LDA run on As2Ge2Te5 (P-3m1, No. 164) (remark: without LO-TO splitting) finished: top optical phonon = 193 cm-1
r²SCAN run on K2Se4TaTl (I-42m, No. 121) finished: volume = 32.2 Å³/atom
MS2 run on HfGe (P63/mmc), started as wurtzite (remark: doubtful) finished: mean Fermi velocity = 5.032 10⁵ m/s
r²SCAN run on As2BaHfO8 (C2/m, No. 12), at 4 GPa finished: change in volume = -7.989 %
r²SCAN run on GaAl2P2As (P3m1), +2.25% biaxial strain in the (0001) plane finished: volume = 21.9 Å³/atom
GGA-PBEsol run on NaO2Sc (I-42d, No. 122) finished: lowest optical phonon at the zone centre (negative if imaginary) = 171.4 cm⁻¹, mean electronic relative permittivity = 3.224, long-wavelength refractive index (mean over directions) = 1.796, birefringence (extraordinary less ordinary index) = 0.060
PET-OMat-S (machine-learned potential) run on PbMnF6 (R-3m) finished: volume = 13.5 Å³/atom
vdW-DF-C09 run on zinc-blende SeZn, +2.25% shear strain between [110] and [001] finished: energy relative to the unstrained cell = 1.223 meV/atom, shear stress = 0.792 GPa
M11 run on AlIrRuZr (F-43m, No. 216) finished: calculated band gap = 4.52 eV
rVV10 run on IrSe4Sn (C2/m, No. 12), +1.6% biaxial strain in the (100) plane, other dimensions held (remark: without LO-TO splitting) finished: top optical phonon = 195 cm-1
LDA run on Cu3PSe4 (P-43m) finished: density of states within about 0.2 eV of the Fermi level = 0.372 states/eV per atom
r²SCAN run on AgAuSn (R-3m) finished: density of states within about 0.2 eV of the Fermi level = 0.295 states/eV per atom, Drude plasma energy (mean over directions) = 5.632 eV, Drude plasma energy (in the basal plane) = 6.114 eV, Drude plasma energy (along c) = 4.516 eV, resistivity times mean free path, ρλ (mean over directions) = 15.30 10⁻¹⁶ Ω m², resistivity times mean free path, ρλ (in the basal plane) = 13.09 10⁻¹⁶ Ω m²